DFT results

Compound	Case	Method	Remark	Result
amorphous In-Ga-Zn oxide (In:Ga:Zn = 2:3:1)	O atom (bonded to 2 In and 2 Zn; 3.50 Å from the defect) at an O vacancy holding one H (charge -1; as H on metal; the missing O was bonded to 2 In, 1 Ga and 1 Zn; nearest metals In at 1.5 Å, In at 1.8 Å, In at 2.6 Å, In at 2.8 Å and Ga at 3.4 Å)	r²SCAN	such values missed their lab check; a learned potential made the glass; metals trap two of the electrons, and in HSE06 such forms are almost never as stable as charge +1; the sign means little, as η is near 1	C_Q(¹⁷O) 1.36 MHz; quadrupolar asymmetry parameter ηQ 0.90
amorphous In-Ga-Zn-O (In:Ga:Zn = 2:2:1)	O atom (bonded to 2 In and 1 Ga at 1.85 to 2.19 Å), no defects, quench #2	LAK on r2SCAN geometries	such values missed their lab check; a learned potential made the glass	C_Q(¹⁷O) 2.90 MHz
amorphous InGaZnO4	O atom (bonded to 2 In and 2 Zn; 3.29 Å from the defect) at interstitial H (charge +1; as a hydroxyl; nearest metals Zn at 2.3 Å, Zn at 2.6 Å, Zn at 2.6 Å, Zn at 2.7 Å and Ga at 2.8 Å)	r²SCAN	such values missed their lab check; a learned potential made the glass	C_Q(¹⁷O) -3.04 MHz; quadrupolar asymmetry parameter ηQ 0.11
amorphous In-Ga-Zn-O (In:Ga:Zn = 1:3:2)	O atom (bonded to 1 Ga and 2 Zn; 3.60 Å from the defect) at an O vacancy holding two H (charge 0; as two H on metals; the missing O was bonded to 1 In, 1 Ga and 2 Zn; nearest metals Zn at 1.7 Å, Ga at 1.9 Å, Zn at 2.3 Å, In at 2.4 Å and Zn at 3.5 Å)	LAK on r2SCAN geometries	such values missed their lab check; a learned potential made the glass	C_Q(¹⁷O) 4.41 MHz
In-Ga-O in the amorphous phase (In:Ga at. ratio 1:2)	O atom (bonded to 3 Ga; 3.03 Å from the defect) at an O vacancy (charge 0; the missing O was bonded to 1 In and 2 Ga; nearest metals Ga at 1.6 Å, Ga at 1.7 Å, In at 2.2 Å, In at 3.3 Å and Ga at 3.5 Å)	LAK on r2SCAN geometries	such values missed their lab check; a learned potential made the glass	C_Q(¹⁷O) 5.62 MHz
amorphous In-Ga-Zn-O (In:Ga:Zn = 5:1:6)	O atom (bonded to 2 In, 1 Ga and 1 Zn; 3.48 Å from the defect) at an O vacancy (charge 0; the missing O was bonded to 2 In, 1 Ga and 1 Zn; nearest metals Ga at 1.6 Å, In at 1.8 Å, Zn at 2.3 Å, In at 2.7 Å and In at 3.5 Å)	r²SCAN	such values missed their lab check; a learned potential made the glass	C_Q(¹⁷O) 2.55 MHz; quadrupolar asymmetry parameter ηQ 0.73
amorphous In2O3	O atom (bonded to 4 In; 3.48 Å from the defect) at an O vacancy holding one H (charge +1; as H on metal; the missing O was bonded to 4 In; nearest metals In at 1.8 Å, In at 2.6 Å, In at 2.6 Å, In at 3.6 Å and In at 3.6 Å)	r²SCAN	such values missed their lab check; a learned potential made the glass; includes a lasting rearrangement of the glass	C_Q(¹⁷O) 2.61 MHz; quadrupolar asymmetry parameter ηQ 0.60
amorphous In-Ga-Zn oxide (In:Ga:Zn = 3:1:2)	O atom (bonded to 2 In and 2 Zn; 2.90 Å from the defect) at interstitial H (charge -1; as a hydroxyl; nearest metals Zn at 2.3 Å, Zn at 2.5 Å, In at 2.6 Å, In at 2.6 Å and In at 2.9 Å)	HSE06 on r2SCAN geometries	such values missed their lab check; a learned potential made the glass; it may ionize in a larger cell; metals trap two of the electrons, and in HSE06 such forms are almost never as stable as charge +1	C_Q(¹⁷O) -2.11 MHz
amorphous In-Ga-Zn-O (In:Ga:Zn = 10:1:1)	O atom (bonded to 4 In; 2.69 Å from the defect) at an O vacancy holding two H (charge +2; as one H on metal and a hydroxyl; the missing O was bonded to 4 In; nearest metals In at 2.1 Å, In at 2.2 Å, In at 2.3 Å, In at 2.3 Å and In at 3.4 Å)	r²SCAN	such values missed their lab check; a learned potential made the glass; the sign means little, as η is near 1	C_Q(¹⁷O) -1.42 MHz; quadrupolar asymmetry parameter ηQ 0.92
amorphous In-Ga-Zn-O (In:Ga:Zn = 5:1:3)	O atom (bonded to 3 In; 3.42 Å from the defect) at an O vacancy (charge +2; the missing O was bonded to 2 In and 2 Zn; nearest metals In at 2.4 Å, Zn at 2.5 Å, Zn at 2.5 Å, In at 2.7 Å and Zn at 3.0 Å)	r²SCAN	such values missed their lab check; a learned potential made the glass; the sign means little, as η is near 1	C_Q(¹⁷O) 4.09 MHz; quadrupolar asymmetry parameter ηQ 0.90
In-Zn-O in the amorphous phase (In:Zn at. ratio 1:5)	O atom (bonded to 1 In and 3 Zn; 3.61 Å from the defect) at an O vacancy holding two H (charge +2; as one H on metal and a hydroxyl; the missing O was bonded to 1 In and 3 Zn; nearest metals Zn at 1.9 Å, Zn at 2.2 Å, In at 2.3 Å, Zn at 2.8 Å and Zn at 3.1 Å)	HSE06 on r2SCAN geometries	such values missed their lab check; a learned potential made the glass; the sign means little, as η is near 1	C_Q(¹⁷O) 1.19 MHz
amorphous In-Ga-Zn oxide (In:Ga:Zn = 4:1:1)	O atom (bonded to 2 In and 2 Ga; 2.92 Å from the defect) at an O vacancy holding one H (charge -1; as H on metal; the missing O was bonded to 2 In and 2 Ga; nearest metals Ga at 1.8 Å, Ga at 2.2 Å, In at 2.3 Å, In at 2.3 Å and Ga at 3.4 Å)	r²SCAN	such values missed their lab check; a learned potential made the glass; the structure isn't a minimum in HSE06; it may ionize in a larger cell; metals trap two of the electrons, and in HSE06 such forms are almost never as stable as charge +1	C_Q(¹⁷O) 4.24 MHz; quadrupolar asymmetry parameter ηQ 0.45
amorphous In-Ga-Zn-O (In:Ga:Zn = 2:1:1)	O atom (bonded to 1 Ga and 2 Zn; 3.98 Å from the defect) at interstitial H (charge -1; as a hydroxyl; nearest metals In at 2.5 Å, In at 2.7 Å, Zn at 2.7 Å, In at 2.8 Å and Ga at 3.0 Å)	LAK on r2SCAN geometries	such values missed their lab check; a learned potential made the glass; metals trap two of the electrons, and in HSE06 such forms are almost never as stable as charge +1; includes a lasting rearrangement of the glass	C_Q(¹⁷O) 5.29 MHz
amorphous In-Zn oxide (In:Zn = 1:1)	O atom (bonded to 2 In and 1 Zn; to 3 In and 1 Zn without the defect; 3.85 Å from the defect) at an O vacancy holding two H (charge 0; as two H on metals; the missing O was bonded to 2 In and 1 Zn; nearest metals Zn at 1.9 Å, In at 2.0 Å, In at 2.1 Å, In at 3.1 Å and In at 3.4 Å)	LAK on r2SCAN geometries	such values missed their lab check; a learned potential made the glass; includes a lasting rearrangement of the glass	C_Q(¹⁷O) -3.10 MHz
amorphous In-Ga-Zn-O (In:Ga:Zn = 1:1:2)	O atom (of a hydroxyl; neighbours In at 2.08 Å (which has 5 O), In at 2.28 Å (4 O), Zn at 2.29 Å (5 O); H at 0.986 Å; 0.99 Å from the defect) at interstitial H (charge -1; as a hydroxyl; nearest metals Zn at 2.3 Å, In at 2.5 Å, In at 2.8 Å, Zn at 2.8 Å and Ga at 3.1 Å)	r²SCAN	such values missed their lab check; a learned potential made the glass; it may ionize in a larger cell; metals trap two of the electrons, and in HSE06 such forms are almost never as stable as charge +1; includes a lasting rearrangement of the glass	C_Q(¹⁷O) -5.34 MHz; quadrupolar asymmetry parameter ηQ 0.70
Ga-Zn-O in the amorphous phase (Ga:Zn at. ratio 1:1)	O atom (bonded to 2 Ga and 1 Zn; 2.95 Å from the defect) at an O vacancy holding two H (charge +2; as one H on metal and a hydroxyl; the missing O was bonded to 2 Ga and 2 Zn; nearest metals Ga at 1.8 Å, Zn at 2.6 Å, Zn at 2.9 Å, Ga at 3.0 Å and Zn at 3.1 Å)	HSE06 on r2SCAN geometries	such values missed their lab check; a learned potential made the glass	C_Q(¹⁷O) 5.64 MHz